First-principles data

Calculations on the (11-20) surface plane of strontium hexafluorotitanate in R-3m, #166 (thickness t = 10.7 Å) with DFT-LDA yield an electron affinity (EA) of 5.2 eV.
With GGA-PBEsol, we obtain for a sheet of Hf1 S8 Ti1 Zr2 an electron affinity (EA) of 5.6 eV.
Calculations on the (1 0 0) surface plane of Cd2 Hg2 Se5 Zn1 in I-4m2, #119 (thickness t = 6.4 Å) with HISS yield an electron affinity (EA) of 4.1 eV.
Calculations on a sheet of AsP in C2/m (1 layer) with rVV10 yield an electron affinity (EA) of 4.1 eV.
Calculations on the (0 1 0) surface plane of Hf1 Mn2 O8 W1 in Cmmm, #65 (thickness t = 3.5 Å) with PBEsol+SOC (remark: not the ground state) yield an electron affinity (EA) of 5.9 eV.
Calculations on the (1 1 0) surface plane of beta-nickel(II) pyrophosphate (thickness t = 14.9 Å) with BEEF-vdW (remark: not the ground state) yield an electron affinity (EA) of 6.2 eV.
With DFT-LDA, we obtain for the (0 0 1) surface plane of scandium(III) telluride in Fddd, #70 (thickness t = 18.2 Å) an electron affinity (EA) of 4.8 eV.
With r²SCAN, we obtain for a sheet of W4MoS6Te4 (remark: doubtful) an electron affinity (EA) of 3.6 eV.
Calculations on the (0 1 0) surface plane of C1 N1 Na1 S1 in Pnma, #62 (thickness t = 10.0 Å) with r²SCAN yield an electron affinity (EA) of 1.3 eV.
Calculations on a sheet of Br1 H1 I1 Y1 in P6<sub>3</sub>mc, #186 (layer count 4) with HISS (remark: doubtful) yield an electron affinity (EA) of 2.3 eV.
With HISS, we obtain for the (1 1 0) surface plane of magnesium pyrovanadate in C2/m, #12 (thickness t = 15.1 Å) an electron affinity (EA) of 4.1 eV.
With r²SCAN, we obtain for the (11-20) surface of CaHgSn in P63mc (9.6 Å film) an electron affinity (EA) of 3.5 eV.
Calculations on a sheet of S4 Se6 Sn3 Ti2 in Cm, #8 (layer count 2) with rVV10 (remark: doubtful) yield an electron affinity (EA) of 5.7 eV.
Calculations on a sheet of P1 S3 Sn1 with HSE yield an electron affinity (EA) of 3.8 eV.
Calculations on the (1 1 0) surface plane of chalcopyrite GaAlAs<sub>2</sub> (thickness t = 18.0 Å) with DFT-LDA yield an electron affinity (EA) of 4.3 eV.
With rVV10, we obtain for a sheet of ZrPt2Se5Te in Cm (3 layers) (remark: doubtful) an electron affinity (EA) of 4.7 eV.
Calculations on the (100) surface of LaRhGeO in P4/nmm (4.1 Å film) with HSE (remark: doubtful: the k-points may have missed a band edge, or a crossing of bands) yield an electron affinity (EA) of 3.6 eV.
Calculations on the (0 0 1) surface plane of Ag1 Br2 Cs1 in P4/nmm, #129 (thickness t = 10.1 Å) with HSE yield an electron affinity (EA) of 2.6 eV.
Calculations on the (11-20) surface of LiTaO2 in P63/mmc (7.2 Å film) with r²SCAN yield an electron affinity (EA) of 2.8 eV.
With mBEEF, we obtain for the (1 0 0) surface plane of Cd1 K2 S4 Sn1 in C2, #5 (thickness t = 17.7 Å) an electron affinity (EA) of 3.8 eV.
With HSE, we obtain for the (0 0 1) surface plane of Ge1 Si1 in P4<sub>1</sub>22, #91 (4.2-Å-thick slab passivated with hydrogen) an electron affinity (EA) of 2.7 eV.
With r²SCAN, we obtain for the (11-20) surface of LuBiO3 in R3c (5.9 Å film) an electron affinity (EA) of 1.8 eV.
Calculations on the (10-10) surface of Rb2AuCl in R-3m (6.8 Å film) with r²SCAN+D3(BJ) yield an electron affinity (EA) of 2.9 eV.
Calculations on the (0 1 0) surface plane of C1 Co1 La1 in P2<sub>1</sub>/c, #14 (thickness t = 6.2 Å) with r²SCAN yield an electron affinity (EA) of 2.3 eV.